Relaxed structures from a DFT study of Si2Cl6 adsorbed on bare hexagonal La2O3(0001)

They can include metastable forms and reference structures, such as a clean host or a free molecule. Learned potentials proposed many of the starting structures, and made any amorphous part.

A slab (Cl6La36O54Si2), relaxed in r2SCAN+rVV10 with the first 45 atoms held:
98
Lattice="11.7859 0 0 -5.893 10.2069 0 0 0 31" pbc="T T F"
O 1.963 1.134 5
O 5.891 1.134 5
O 9.82 1.134 5
O -0.001 4.536 5
O 3.927 4.536 5
O 7.856 4.536 5
O -1.966 7.938 5
O 1.963 7.938 5
O 5.891 7.938 5
La -0.001 2.267 5.603
La 3.928 2.267 5.603
La 7.856 2.267 5.603
La -1.965 5.67 5.603
La 1.963 5.67 5.603
La 5.892 5.67 5.603
La -3.93 9.072 5.603
La -0.001 9.072 5.603
La 3.928 9.072 5.603
O 3.926 0 7.106
O 7.855 0 7.106
O 11.784 0 7.106
O 1.962 3.402 7.106
O 5.891 3.402 7.106
O 9.819 3.402 7.106
O -0.002 6.805 7.106
O 3.926 6.805 7.106
O 7.855 6.805 7.106
La 1.96 1.131 8.585
La 5.888 1.131 8.585
La 9.817 1.131 8.585
La -0.005 4.533 8.585
La 3.924 4.533 8.585
La 7.853 4.533 8.585
La -1.969 7.936 8.585
La 1.96 7.936 8.585
La 5.888 7.936 8.585
O -0.004 2.265 9.241
O 3.924 2.265 9.241
O 7.853 2.265 9.241
O -1.968 5.668 9.241
O 1.96 5.668 9.241
O 5.889 5.668 9.241
O -3.933 9.07 9.241
O -0.004 9.07 9.241
O 3.924 9.07 9.241
O 1.987 1.117 11.012
O 9.773 1.113 11.034
O 7.906 4.515 11.018
O -2.007 7.937 10.963
O 5.923 7.971 10.979
O 5.883 1.156 11.066
O 0.009 4.56 11.059
O 1.97 7.928 11.092
O 3.865 4.498 11.159
La -0.014 2.244 11.698
La 3.91 2.22 11.724
La 7.844 2.289 11.664
La -1.954 5.708 11.691
La 5.914 5.681 11.698
La -0.062 9.046 11.665
La 3.972 9.042 11.666
La -3.92 9.071 11.685
La 1.928 5.691 11.753
O 4.228 6.912 13.111
O -0.219 6.972 13.066
O -1.979 10.107 13.111
O 6.033 3.518 13.161
O 7.825 6.761 13.155
O -0.042 0.111 13.254
O 1.618 3.071 13.329
O -1.776 3.287 13.331
O 1.965 10.19 13.252
O 1.957 5.738 14.369
La 9.729 1.039 14.634
La 5.962 1.094 14.633
La 1.934 8.033 14.576
La 2.015 1.112 14.726
La 0.013 4.5 14.718
La 3.999 4.543 14.665
La 7.856 4.532 14.705
La -1.956 7.932 14.666
La 5.882 7.901 14.697
O 4.021 2.236 14.884
O -1.928 5.664 15.209
O -3.932 9.059 15.211
O 7.856 2.257 15.257
O 3.888 9.017 15.257
O 0.003 9.073 15.321
O 5.897 5.639 15.374
O -0.12 2.08 15.937
Cl 2.11 3.992 16.875
Si -0.367 2.175 17.52
Cl 2.961 0.747 17.886
Cl 9.856 0.859 17.922
Cl -1.12 4.018 18.042
Si 1.374 1.514 18.966
Cl -5.181 10.166 20.116
Cl 2.019 2.963 20.227

A slab (Cl6La36O54Si2), relaxed in r2SCAN+rVV10 with the first 45 atoms held:
98
Lattice="11.7859 0 0 -5.893 10.2069 0 0 0 31" pbc="T T F"
O 1.963 1.134 5
O 5.891 1.134 5
O 9.82 1.134 5
O -0.001 4.536 5
O 3.927 4.536 5
O 7.856 4.536 5
O -1.966 7.938 5
O 1.963 7.938 5
O 5.891 7.938 5
La -0.001 2.267 5.603
La 3.928 2.267 5.603
La 7.856 2.267 5.603
La -1.965 5.67 5.603
La 1.963 5.67 5.603
La 5.892 5.67 5.603
La -3.93 9.072 5.603
La -0.001 9.072 5.603
La 3.928 9.072 5.603
O 3.926 0 7.106
O 7.855 0 7.106
O 11.784 0 7.106
O 1.962 3.402 7.106
O 5.891 3.402 7.106
O 9.819 3.402 7.106
O -0.002 6.805 7.106
O 3.926 6.805 7.106
O 7.855 6.805 7.106
La 1.96 1.131 8.585
La 5.888 1.131 8.585
La 9.817 1.131 8.585
La -0.005 4.533 8.585
La 3.924 4.533 8.585
La 7.853 4.533 8.585
La -1.969 7.936 8.585
La 1.96 7.936 8.585
La 5.888 7.936 8.585
O -0.004 2.265 9.241
O 3.924 2.265 9.241
O 7.853 2.265 9.241
O -1.968 5.668 9.241
O 1.96 5.668 9.241
O 5.889 5.668 9.241
O -3.933 9.07 9.241
O -0.004 9.07 9.241
O 3.924 9.07 9.241
O 1.994 1.135 10.986
O 5.858 1.153 10.984
O 3.921 4.469 10.974
O -0.024 4.57 11.042
O 9.81 1.097 11.086
O 7.895 4.533 11.051
O -1.972 7.93 11.062
O 1.961 7.94 11.084
O 5.875 7.977 11.089
La 0.024 2.273 11.696
La 3.919 2.251 11.691
La 7.826 2.253 11.687
La 2.009 5.638 11.669
La -1.978 5.676 11.68
La 5.872 5.654 11.709
La -3.926 9.102 11.701
La -0.009 9.121 11.676
La 3.906 9.05 11.726
O 7.608 0.165 13.125
O 3.942 6.414 13.081
O 3.908 0.006 13.178
O 5.937 3.433 13.193
O 0.065 6.819 13.232
O 7.772 6.843 13.197
O 0.247 0.335 13.297
O -1.821 3.267 13.27
O 1.832 3.378 13.255
O 3.893 8.98 14.224
La 9.777 1.095 14.578
La 0.025 4.663 14.614
La 1.869 7.9 14.592
La -1.945 7.961 14.647
La 5.914 1.139 14.712
La 7.844 4.52 14.744
La 3.95 4.566 14.716
La 5.974 7.921 14.735
La 2.004 1.085 14.787
O -1.97 5.691 15.133
O 3.934 2.268 15.242
O 7.91 2.243 15.281
O 1.979 5.72 15.275
O -3.841 9.049 15.276
O 0.006 9.073 15.311
O 5.922 5.687 15.371
O -0.122 2.422 15.835
Cl 5.029 9.785 16.888
Si -0.181 2.549 17.432
Cl 0.212 4.576 17.831
Cl 8.484 4.17 18.073
Cl 1.416 1.603 18.31
Cl 8.23 0.922 18.453
Si 9.542 2.47 18.6
Cl 10.068 2.67 20.559

A slab (Cl6La36O54Si2), relaxed in r2SCAN+rVV10 with the first 45 atoms held:
98
Lattice="11.7859 0 0 -5.893 10.2069 0 0 0 31" pbc="T T F"
O 1.963 1.134 5
O 5.891 1.134 5
O 9.82 1.134 5
O -0.001 4.536 5
O 3.927 4.536 5
O 7.856 4.536 5
O -1.966 7.938 5
O 1.963 7.938 5
O 5.891 7.938 5
La -0.001 2.267 5.603
La 3.928 2.267 5.603
La 7.856 2.267 5.603
La -1.965 5.67 5.603
La 1.963 5.67 5.603
La 5.892 5.67 5.603
La -3.93 9.072 5.603
La -0.001 9.072 5.603
La 3.928 9.072 5.603
O 3.926 0 7.106
O 7.855 0 7.106
O 11.784 0 7.106
O 1.962 3.402 7.106
O 5.891 3.402 7.106
O 9.819 3.402 7.106
O -0.002 6.805 7.106
O 3.926 6.805 7.106
O 7.855 6.805 7.106
La 1.96 1.131 8.585
La 5.888 1.131 8.585
La 9.817 1.131 8.585
La -0.005 4.533 8.585
La 3.924 4.533 8.585
La 7.853 4.533 8.585
La -1.969 7.936 8.585
La 1.96 7.936 8.585
La 5.888 7.936 8.585
O -0.004 2.265 9.241
O 3.924 2.265 9.241
O 7.853 2.265 9.241
O -1.968 5.668 9.241
O 1.96 5.668 9.241
O 5.889 5.668 9.241
O -3.933 9.07 9.241
O -0.004 9.07 9.241
O 3.924 9.07 9.241
O 1.986 1.116 11.019
O 5.888 1.139 11.032
O 9.791 1.116 11.019
O 3.884 4.51 11.036
O 7.893 4.51 11.036
O -0.004 4.563 11.019
O -1.976 7.932 11.032
O 1.967 7.932 11.032
O 5.888 7.982 11.037
La -0.004 2.265 11.689
La 3.928 2.257 11.686
La 7.849 2.256 11.686
La -1.963 5.675 11.686
La 1.954 5.675 11.686
La 5.889 5.667 11.678
La -3.924 9.071 11.686
La -0.005 9.07 11.675
La 3.915 9.071 11.686
O 5.888 3.483 13.105
O -0.005 6.829 13.149
O 3.997 6.759 13.105
O 7.781 6.759 13.105
O -1.944 10.19 13.149
O 1.935 10.19 13.149
O -0.004 0.198 13.245
O -1.794 3.299 13.245
O 1.785 3.298 13.246
La 5.888 1.106 14.639
La 3.955 4.551 14.644
La 7.822 4.552 14.645
La -1.947 7.948 14.639
La 1.938 7.948 14.639
La 5.888 7.899 14.644
La 2.009 1.103 14.671
La 9.768 1.102 14.67
La -0.005 4.59 14.672
O 3.96 2.28 15.114
O 7.817 2.28 15.113
O -1.999 5.691 15.115
O 1.99 5.691 15.114
O -3.928 9.031 15.113
O 3.919 9.031 15.113
O 5.888 5.667 15.305
O -0.004 9.07 15.274
O -0.006 2.264 15.852
Si -0.006 2.262 17.515
Cl 1.912 1.158 17.624
Cl 9.863 1.155 17.622
Cl -0.005 4.475 17.625
Si -0.011 2.258 19.882
Cl -0.013 0.347 20.619
Cl -1.667 3.211 20.621
Cl 1.641 3.212 20.63

A slab (Cl6La36O54Si2), relaxed in r2SCAN+rVV10 with the first 45 atoms held:
98
Lattice="11.7859 0 0 -5.893 10.2069 0 0 0 31" pbc="T T F"
O 1.963 1.134 5
O 5.891 1.134 5
O 9.82 1.134 5
O -0.001 4.536 5
O 3.927 4.536 5
O 7.856 4.536 5
O -1.966 7.938 5
O 1.963 7.938 5
O 5.891 7.938 5
La -0.001 2.267 5.603
La 3.928 2.267 5.603
La 7.856 2.267 5.603
La -1.965 5.67 5.603
La 1.963 5.67 5.603
La 5.892 5.67 5.603
La -3.93 9.072 5.603
La -0.001 9.072 5.603
La 3.928 9.072 5.603
O 3.926 0 7.106
O 7.855 0 7.106
O 11.784 0 7.106
O 1.962 3.402 7.106
O 5.891 3.402 7.106
O 9.819 3.402 7.106
O -0.002 6.805 7.106
O 3.926 6.805 7.106
O 7.855 6.805 7.106
La 1.96 1.131 8.585
La 5.888 1.131 8.585
La 9.817 1.131 8.585
La -0.005 4.533 8.585
La 3.924 4.533 8.585
La 7.853 4.533 8.585
La -1.969 7.936 8.585
La 1.96 7.936 8.585
La 5.888 7.936 8.585
O -0.004 2.265 9.241
O 3.924 2.265 9.241
O 7.853 2.265 9.241
O -1.968 5.668 9.241
O 1.96 5.668 9.241
O 5.889 5.668 9.241
O -3.933 9.07 9.241
O -0.004 9.07 9.241
O 3.924 9.07 9.241
O 0.009 4.553 10.939
O 3.914 4.5 11.022
O -1.996 7.853 10.986
O 1.972 7.93 10.99
O 1.985 1.154 11.1
O 7.867 4.525 11.061
O 5.859 7.982 11.06
O 9.815 1.13 11.157
O 5.892 1.199 11.204
La 3.902 2.291 11.713
La 0.008 2.355 11.696
La -1.923 5.609 11.712
La 1.956 5.673 11.699
La 5.868 5.703 11.708
La -0.046 9.023 11.683
La 3.879 9.039 11.673
La -3.895 9.065 11.7
La 7.894 2.317 11.756
O -1.649 3.536 13.064
O -1.955 9.738 13.125
O 1.844 9.945 13.143
O 1.775 3.779 13.334
O 3.812 6.625 13.283
O 0.088 6.753 13.27
O -5.796 10.189 13.268
O 5.852 4.06 13.418
O 7.642 6.765 13.392
O 3.918 2.12 14.164
O 7.918 2.304 14.333
La 9.884 1.092 14.462
La 5.914 1.009 14.571
La 1.91 8.024 14.635
La 3.884 4.396 14.692
La 5.928 8.07 14.699
La 1.884 1.104 14.775
La -0.042 4.473 14.831
La -1.99 7.918 14.764
La 7.711 4.553 14.85
O 3.915 9.099 15.068
O -0.141 2.214 15.232
O -2.037 5.587 15.296
O -0.05 9.081 15.332
O -3.922 9.101 15.382
O 2.04 5.916 16.02
O 5.55 5.929 16.061
Cl 6.02 2.914 16.685
Cl 2.473 2.975 16.845
Si 2.581 6.302 17.493
Si 4.969 6.298 17.526
Cl 2.049 8.311 17.779
Cl 5.611 8.261 17.868
Cl 5.711 5.253 19.104
Cl 1.689 5.371 19.067
